Calculated properties

An O atom (bonded to 2 In and 2 Zn; 3.60 Å from the defect) at an O vacancy holding two H (charge 0; as two H on metals; the missing O was bonded to 2 Ga and 1 Zn; nearest metals Zn at 1.7 Å, Ga at 2.0 Å, Ga at 2.7 Å, Zn at 2.8 Å and Zn at 3.5 Å) in low-density amorphous InGaZnO₄ (5.24 g/cm³) was studied in DFT-r2SCAN (remark: not checked against measurements; a learned potential made the glass; includes a lasting rearrangement of the glass; with the core hole its sign may differ), where its O 1s binding energy shift in the initial-state approximation, relative to the O mean in the pristine film equals 0.33 eV and its initial-state contribution to the O 1s binding energy shift, referenced to the same atom with no defect present equals 0.21 eV.